Simulation summary

Q: What does r²SCAN on r²SCAN+rVV10 geometries give for the reaction Ga-O + H2 → Ga-H + H-O of one molecule with one Ga-O bond in glassy Ga<sub>2</sub>O<sub>3</sub> (a single typical 1.92 Å bond between the attacked Ga (bound to 5 O) and the leaving O (bound to 3 Ga, angles to the bond 113° and 115°)) (remark: not checked against measurements; a learned potential made the glass; the search is unsure in glasses with a metal)?
A: The energy of the unreacted molecule adjacent to the bond vs. the isolated molecule and guest-free glass is 0.75 eV.

Task: estimate the r²SCAN+rVV10 result for the reaction Se-Se + HCl → Se-Cl + H-Se of one molecule with one Se-Se bond in glassy GeSe<sub>2</sub> (at one typical 2.35 Å bond, attacked Se bonded to 1 Se and 1 Ge, leaving Se bonded to 1 Se and 1 Ge at 99° to the bond) (remark: not checked against measurements; a learned potential made the glass).
Answer: energy of the unreacted molecule adjacent to the bond vs. the isolated molecule and guest-free glass -0.45 eV